[r²SCAN] amorphous InGaZnO4, O atom (bonded to 1 In, 1 Ga and 2 Zn; 2.53 Å from the defect) at interstitial H (charge +1; as a hydroxyl; nearest metals Ga at 2.4 Å, Zn at 2.5 Å, Zn at 2.7 Å, Zn at 2.8 Å and Ga at 2.9 Å) (remark: not checked against measurements; a learned potential made the glass; includes a lasting rearrangement of the glass; without the cell's charged background, about 0.2 eV higher per unit of positive charge; with the core hole its sign may differ): O 1s binding energy shift without final-state effects, relative to the O average in the defect-free film = -0.13 eV, defect-induced initial-state shift in the O 1s binding energy of the same atom = 0.00 eV